1. orthorhombic AgF2, 2D form, 2-layer: r²SCAN+D3(BJ) density of states within about 0.2 eV of the Fermi energy 0.559 states/eV per atom